r2SCAN+rVV10 run on NiPTe3 [C2/m] finished: atomic volume = 26.5 Å3/atom